Simulation summary

We ran HISS on V_Si near the interface of SiO2 on the polar faces of 4H-SiC, model 3 (SiO2/4H-SiC(0001) (Si face) interface 1, site in the 4H-SiC 5.8 Å from the interface, 4 C neighbours) (remark: one site in one model; the defect moves or rebonds away from this site; the same calculation in HSE06 missed its lab check) and found that its effective correlation energy U_eff at charge state -1 is 0.62 eV.